Simulation summary

RPBE gives InP (space group No. 186) (hexagonal wurtzite, tensile loading parallel to [2$\bar{1}$$\bar{1}$0], cell otherwise free to deform) (remark: not checked against measurements) an engineering tensile strain at the peak stress of 30 %.

r²SCAN predicts that Y migration by the vacancy mechanism in Nb2N (space group P-31m) (on Nb's site, paired with a vacancy of Nb) has a Bader charge of Y (in the lowest state) of 1.49 e, a magnetic moment of Y (in the lowest state) of 0 μB, a relaxation volume (in the lowest state) of 2.3 Å³ and a shortest Y-N distance (in the lowest state) of 2.27 Å.

r²SCAN+rVV10 gives HfCp(NMe2)3 adsorbed on bare CoSi2(111), ending in a Si-Co-Si trilayer (associative (non-dissociative) adsorption at 0.91 nm⁻²) (remark: partly dissociated, with a bond stretched by over 18%) a shortest bond from adsorbate Hf to surface Si of 3.26 Å, a shortest bond from adsorbate Hf to surface Co of 3.20 Å, a largest change in Hf-C bond length on adsorption of 1.791 Å, a largest change in Hf-N bond length on adsorption of 0.235 Å and a largest change in C-C bond length on adsorption of 0.048 Å.

r²SCAN with semicore states gives a Ga atom (bonded to 4 O at 1.81 to 1.92 Å) in amorphous GaZnO_x (Ga/Zn = 5/1) (quenched sample no. 5, free of defects) (remark: such values missed their lab check; a learned potential made the glass) a quadrupole coupling C_Q of ⁷¹Ga of 19.1 MHz.

RPBE//r²SCAN+rVV10 gives the reaction La(C2H5)2* + Cl* → La vacancy + LaCl(C2H5)2(g) at a top La atom (originally bonded to 8 Cl) on LaCl$_{3}$ surface with (10$\bar{1}$0) orientation (in-plane supercell area: 1.96 nm2) (remark: not checked against measurements) a desorption energy of the etch product of 1.48 eV.

HSE06 on r²SCAN geometries predicts that a Ga atom (bonded to 4 O; 2.93 Å from the defect) at interstitial H (charge -1; as a hydroxyl; nearest metals Ga at 2.5 Å, In at 2.6 Å, Ga at 2.8 Å, In at 2.9 Å and Ga at 2.9 Å) in amorphous InGaO_x (In/Ga = 1/2) (remark: such values missed their lab check; a learned potential made the glass; metals trap two of the electrons, and in HSE06 such forms are almost never as stable as charge +1; includes a lasting rearrangement of the glass) has a quadrupole coupling C_Q of ⁷¹Ga of 6.2 MHz.

r²SCAN predicts that Ga on Ti's site next to a vacancy of O in rutile TiO2 (space group P42/mnm) (charge +1, atom: O with 1 Ga at 1.89 Å and 2 Ti at 1.90 to 2.05 Å, 1.9 Å from the defect) has a Bader charge of O (ground state) of -1.22 e and a change in the Bader charge of O (from the perfect crystal) of -0.05 e.

r²SCAN on HSE06 geometries gives the $\mathrm{S_{O}}$–$\mathrm{In_{Ga}}$ pair in monoclinic Ga$_{2}$O$_{3}$ (charge +1, spin 1/2, on the O site with 3 Ga at a mean 1.91 Å and the Ga site with 6 O at a mean 2.00 Å, about C1 symmetry, nucleus: Ga with 3 O at 1.81 to 1.83 Å and 1 S at 2.23 Å, 2.23 Å from the atom with the most spin) (remark: this charge is never the stable one; the isotropic part lacks core polarization; in a test radical the isotropic part was over 25% off the all-electron value) an isotropic ⁶⁹Ga hyperfine coupling a of -44.0 MHz and an axial ⁶⁹Ga hyperfine coupling b (A∥ = a + 2b) of -1.85 MHz.

r²SCAN predicts that an O atom (bonded to 2 In and 1 Ga; 3.06 Å from the defect) at an O vacancy (charge 0; the missing O was bonded to 4 In; nearest metals In at 1.7 Å, In at 2.1 Å, In at 2.1 Å, In at 2.3 Å and Ga at 3.3 Å) in amorphous mixed oxide of indium, gallium and zinc in the atomic proportions 3:2:1 (remark: not checked against measurements; a learned potential made the glass; with the core hole its sign may differ) has an initial-state O 1s binding-energy shift (relative to its element's mean in the defect-free film) of -0.49 eV and an initial-state O 1s binding-energy shift (relative to the same atom without the defect) of 0.06 eV.

r²SCAN with semicore states gives an O atom (bonded to 2 In and 2 Zn at 1.91 to 2.28 Å) in amorphous InZnO_x (In/Zn = 1/5) (quenched sample no. 5, free of defects) (remark: such values missed their lab check; a learned potential made the glass) a quadrupole coupling C_Q of ¹⁷O of -1.61 MHz.

harmonic transition-state theory on RPBE//rev-vdW-DF2 predicts that the surface step PtF* + H* → Pt* + HF* on the Pt(111) surface (remark: the saddle is only one stage's, and another may be higher; DFT didn't follow the whole path) has a log10 of the forward rate constant in s⁻¹ (200 °C, per site at unit coverages) of 5.8, a log10 of the forward rate constant in s⁻¹ (300 °C, per site at unit coverages) of 6.9, a log10 of the forward rate constant in s⁻¹ (400 °C, per site at unit coverages) of 7.7 and a log10 of the backward rate constant in s⁻¹ (300 °C, per site at unit coverages) of 8.7.

r²SCAN predicts that C on Al's site next to Si on Al's site in alpha-Al2O3 (space group R-3c) (in its lowest form at each charge) (remark: not checked against measurements) has a lowest principal value of the elastic dipole (positive if it expands the crystal) (charge +2, Fermi level at the valence band top) of -12.3 eV, a middle principal value of the elastic dipole (positive if it expands the crystal) (charge +2, Fermi level at the valence band top) of -12.3 eV and a highest principal value of the elastic dipole (positive if it expands the crystal) (charge +2, Fermi level at the valence band top) of 17.3 eV.

DD-PBE0 on HSE06 geometries gives the $\mathrm{Ti_{Mg}}$–$\mathrm{Ga_{Mg}}$ pair in rock-salt MgO (charge -1, spin 1, about C2v symmetry, nucleus: O with 5 Mg at 1.97 to 2.15 Å, 3.63 Å from the atom with the most spin, mean of 2 alike) an isotropic ¹⁷O hyperfine coupling a of 0.82 MHz, an axial ¹⁷O hyperfine coupling b (A∥ = a + 2b) of -0.67 MHz, a quadrupole coupling eQVzz/h of ¹⁷O of 0.92 MHz and a net spin on the atom (in its Voronoi cell) of 0.002 electrons.

BEEF-vdW on rev-vdW-DF2 geometries gives an ordered monolayer of the carboxylic acid C12H25NO2 (R-COOH → RCOO* + ½ H2, R = 11-aminoundecyl) on clean molybdenum (110) surface (remark: not checked against measurements; a small difference, which magnifies errors; at one density or more, a carboxylate has bent over, and binds through its carbon too) a reaction energy per added molecule (on going from 3.58 to 4.09 per nm², negative if favourable) of -1.3 eV and a reaction energy per added molecule (on going from 4.09 to 4.77 per nm², negative if favourable) of -2.8 eV.

HSE06 + transition-state theory with a kT/h prefactor predicts that O vacancy close to the Si(001)/HfO$_{2}$ interface (1.0 Å into the amorphous HfO2 from interface 2, the lower (001) face of Si against HfO2, total charge 0, reaction: the O vacancy + H2 → 2 H on its cations) (remark: one path at one site in one model; the H2 is bound to the site; may include a change elsewhere in the stack; not checked against measurements) has a log10 of the zero-point-corrected reverse rate per second (at 125 °C) of -3.3 and a log10 of the zero-point-corrected reverse rate per second (at 400 °C) of 3.6.

rev-vdW-DF2 gives Ga_Si in ScSi(010) (Sc-terminated, site depth 0.4 Å) (lattice constants c < a < b) (remark: this method missed its lab check on pure metals; run without spin, though it may be magnetic) a substitution energy (Ga taken from gaseous GaH3 minus 3/2 H2, Si returned to solid Si) of -1.36 eV and a segregation energy (from the like site 5.4 Å deep, negative if this site is favored) of -0.27 eV.